First-principles data

r2SCAN+rVV10 gives ordered Mg₀.₂Hg₀.₈S (I4̄m2, #119) a calculated density of 6.57 g/cm3, a formation energy with respect to competing phases of 50 meV/atom and a cohesive energy per atom of 2.50 eV atom⁻¹.
DFT-r2SCAN gives the (111) surface of Mo2NiRu (I4/mmm) (no spin) a surface energy of 2.99 J m⁻².